Simulation summary

We ran rVV10 on C8H8N2O2 (C2/c, no. 15) (at 3 GPa) (remark: doubtful) and found that its hole mass (harmonic mean over directions) is 2.640 m_e. We ran LDA on Ti4MoCu3 (P4/mmm) (remark: doubtful: it includes the strain energy of another functional's geometry) and found that its formation energy is -0.07 eV/atom.